Calculated properties

monoclinic Am1 K4 Nb5 O15 [C2/m] / r²SCAN / plasma frequency 2.36 eV / vF,rms 3.87 ×10⁵ m/s / figure of merit ρ0λ 38.4 ×10⁻¹⁶ Ω m² / minimum unscreened plasma frequency 2.32 eV / ωp,max 2.40 eV / resistivity–mean free path product along the best axis 37.1 ×10⁻¹⁶ Ω m²
rhombohedral Bi3 Ca1 O6 [R-3] / r²SCAN / plasma frequency 2.72 eV / vF,rms 4.34 ×10⁵ m/s / figure of merit ρ0λ 29.2 ×10⁻¹⁶ Ω m² / minimum unscreened plasma frequency 1.05 eV / ωp,max 4.48 eV / resistivity–mean free path product along the best axis 11.2 ×10⁻¹⁶ Ω m²